First-principles data

We ran GGA-PBEsol on the band of the bend of OH bonded to Si (mixed with the Si-O stretch of OH bonded to Si; motion of the slab's own bonds; the higher in wavenumber of 2 such; 2 modes per cell) at the reacting site after the step Y-O-H* + HfCl4 → Y-O-HfCl3* + HCl (earlier: YCp3 binds at O-H and loses Cp as CpH, then H2O replaces the grafted group's Cp with OH, releasing CpH (twice)) on α-cristobalite SiO2(101) with 4.9 single silanols per nm² (1.6 nm² cell) (remark: such values missed their lab check in r2SCAN+rVV10; another conformer than in r2SCAN+rVV10; one OH had gained or lost an atom beforehand, which the equation doesn't show; the product may have lower forms) and found that its intensity-weighted band center in the harmonic approximation is 949 cm-1.
We ran r2SCAN+rVV10 on the band of the antisymmetric N-C stretch of CH3 bonded to N (mixed with the rock of CH3 bonded to N; the higher in wavenumber of 2 such; one mode per cell) at the reacting site before the step NMe2* + H* → HNMe2 (earlier: HNMe2 dissociates at a bond to H) on Ir(111) (clean) (A_cell = 1.0 nm²) (remark: such values missed their lab check in r2SCAN+rVV10) and found that its harmonic frequency ω is 1135 cm-1.
When the band of the antisymmetric Mo-O stretch of O bonded to Hf and Mo (one mode per cell) at the reacting site after the step O-MoO2Cl* + H2O → O-MoO2(OH)* + HCl (earlier: MoO2Cl2 binds at O-H and loses Cl as HCl) on hydroxylated (-111) surface of monoclinic HfO2 with 2.3 terminal OH/nm² and 2.3 bridging OH/nm² (A_cell = 1.3 nm²) is calculated with GGA-PBEsol (remark: such values missed their lab check in r2SCAN+rVV10; the product may have lower forms), the harmonic frequency ω is 782 cm-1.
We ran rev-vdW-DF2 on the band of the bend of OH bonded to two Zn (mixed with the bend of OH bonded to Ga; the higher in wavenumber of 2 such; one mode per cell) at the reacting site before the step O-H* + O-AlMe2* → (O)2AlMe* + CH4 (earlier: AlMe3 monomer binds at O-H and loses Me as CH4) on amorphous InGaZnO4 with 6.9 OH per nm² (1.2 nm² cell) (remark: such values missed their lab check in r2SCAN+rVV10; one small patch, and a learned potential made the glass) and found that its harmonic frequency ω is 865 cm-1.
When the band of the B-H stretch of BH3 bonded to Si (the lower in wavenumber of 2 such; one mode per cell) at the reacting site after the step B2H6(g) → BH3* + BH3(g) (at two neighbouring top atoms (bare Si and bare Si)) on H-terminated Si(111) (apart from the reaction site) (A_cell = 1.2 nm²) is calculated with r2SCAN+rVV10 (remark: the product may have lower forms), the harmonic frequency ω is 2235 cm-1, the anharmonicity-corrected wavenumber (Morse model) is 2114 cm-1 and the ν̃_harm with H replaced by ²H is 1622 cm-1.
When a gain peak (mostly the C-H stretch of CH2 bonded to C and two Ru) in the infrared difference spectrum (after less before, reacting groups only, field normal to the surface, 20 cm-1 line width) of the step ZnEt2 → ZnEt* + Et* on Ru(0001)-(2×2)-O (hcp hollow, 1/4 ML) (A_cell = 1.0 nm²) is calculated with r2SCAN+rVV10 (remark: such values missed their lab check in r2SCAN+rVV10; the product may have lower forms), the harmonic frequency ω is 2769 cm-1.
We ran r2SCAN+rVV10 on the band of the Si-O stretch of OH bonded to Si (mixed with the antisymmetric Si-N stretch of NH bonded to two Si; one mode per cell) at the reacting site after the step O-H* + HfCl4 → O-HfCl3* + HCl on (0001) surface of β-Si3N4 bearing 6.0 OH and 6.0 NH per square nanometer (A_cell = 1.5 nm²) (remark: such values missed their lab check in r2SCAN+rVV10; the product may have lower forms) and found that its harmonic frequency ω is 892 cm-1 and its ν̃_harm with H replaced by ²H is 902 cm-1.
We ran GGA-PBEsol on the band of the bend of SiH bonded to four Mo (the lower in wavenumber of 2 such; one mode per cell) at the reacting site after the step SiH2Cl* → SiH2* + Cl* (earlier: SiH2Cl2 dissociates at its bond to Cl) on Mo(110) (clean) (A_cell = 1.1 nm²) (remark: such values missed their lab check in r2SCAN+rVV10; the product may have lower forms) and found that its harmonic frequency ω is 445 cm-1.